DFT results

We ran transition-state theory on HSE06-D3(BJ)//r²SCAN+rVV10 on the reaction N-[C4H8O]* + Ru(EtCp)(dmpd) → N-Ru(EtCp)* + [C4H8O]dmpd* (Ru(EtCp)(dmpd) = (2,4-dimethylpentadienyl)(ethylcyclopentadienyl)ruthenium) at a full inhibitor layer of butanal (bound by butanal → C4H8O*; 0.9 per nm²) on a-Si3N4 with 4.3 NH2/nm² and 4.3 NH/nm² (1.16 nm² supercell, gas pressure 10 Pa) (remark: not checked against measurements; crowded by its periodic images; from a constrained structure, not a true saddle; its edge-sharing tetrahedra may be unusually reactive; one patch of a glass that a learned potential made; the slab has a lower form; with estimated vibrations) and found that its log10 of the rate constant of the reaction from the adsorbed state in s⁻¹ (250 °C) is -51.7.